First-principles data

1. Si: silicon with 2 C, 1 Ge and 1 H added, and 1 Si removed, in charge state −1, structure 1e8a7c: DFT-r2SCAN energy from the start -1.03 eV